First-principles data

At the G0W0 from r2SCAN level, orthorhombic CaHfO3 (start: r²SCAN) shows a least direct gap by G0W0 from r2SCAN of 6.88 eV and an excess of the least direct gap over the band gap by G0W0 from r2SCAN of 0.00 eV. At the r2SCAN+rVV10 level, Ca2MgZn3 (space group R-3m) (remark: 32% if the elements aren't told apart) shows a share of the equilibrium shape on its main form of face of 21 %. According to RPA, on RPBE's structures, the (100) surface of rock-salt ZrN (space group Fm-3m) (sites: 1) has an adsorption energy of F in the RPA of -2.15 eV. According to r²SCAN, TiRuGe (space group Ima2) has a volume of 14.8 Å³/atom. According to r2SCAN+rVV10, La16Pd15GeSb32 (space group I-42m) has a density of 7.90 g/cm³, an energy above competing phases of 18 meV/atom, a cohesive energy of 4.53 eV/atom and a states at Fermi level of 0.56 per eV per atom. At the r²SCAN level, Ti15TcS32 (titanium technetium sulfide) (space group Cm) shows a density of 3.24 g/cm³, an energy above competing phases of 31 meV/atom and a cohesive energy of 4.98 eV/atom. According to r2SCAN+rVV10, orthorhombic FeSi2 has a formation energy of -0.31 eV/atom. When it is measured, the formation enthalpy is -18.6 kcal/mol (298 K). At the r²SCAN level, CrFe2AlB4 (chromium iron aluminum boride) (space group Pmmm) shows a volume of 8.5 Å³/atom.